First-principles data

Compound	Symmetry	Theory	Magnetic anisotropy constant [MJ/m³]	Magnetic anisotropy energy [meV per magnetic atom]
MnCo3Ga4	P4/mmm	r²SCAN + SOC	-0.13	-0.020
Sn3InNi12	No. 123	r²SCAN + SOC	0.022	0.0055
Rh7Mn	No. 225	r²SCAN + SOC	0.27	0.18
Fe2CoSe4	No. 8	r²SCAN + SOC	0.21	0.056
RuK2Br4Cl2	No. 12	r²SCAN + SOC	0.14	0.21
Pt8Rh2Cr	No. 12	r²SCAN + SOC	0.46	0.47
CoCuGa2	P4/mmm	r²SCAN + SOC	0.022	0.0067
Ni4Co2Sc	No. 139	r²SCAN + SOC	-0.67	-0.059